First-principles data

Crystal & Symmetry & System & Functional & Result \\
\hline
TaMoC & C2/m, #12 & temperature: 1600 & PET-MAD, by classical dynamics at 300 K & linear thermal expansion at 300 K in dynamics under a universal potential 6.1 10⁻⁶/K \\
Ga(NO2)(NO3)4 & C2 & gap: HSE06 & the Bethe-Salpeter equation (on r2SCAN's bands) & binding energy of the lowest singlet exciton by the Bethe-Salpeter equation 1.988 eV; separation of the lowest singlet from the first that isn't dark 171 meV; height of the lowest singlet exciton above the lowest triplet 454.2 meV \\
Sc14Zr21N28S & R-3, #148 & non-spin-polarized & r2SCAN & formation energy -1.85 eV/atom \\
La2Au17 & R-3m & - & r2SCAN & volume 19.8 Å³/atom \\
Sr8Cu16O15S & Fmm2, #42 & - & HSE06 & magnetic moment 0.00 μB/atom \\
CuAsTe & Pnma, #62 & - & r2SCAN & formation energy -0.07 eV/atom \\
Sr4HfO6 & R-3c, #167 & Zn in an interstitial position (Zn_i) & the study of a defect (r2SCAN, against HSE06's band edges) & defect's formation energy in mid-gap, under the growth that favours it 2.71 eV; interstitial's formation energy in mid-gap, from its element 2.68 eV \\
CsAlO2 & Fd-3m, #227 & - & r2SCAN+rVV10 & density 4.80 g/cm³; energy above competing phases -167 meV/atom; cohesive energy 5.39 eV/atom \\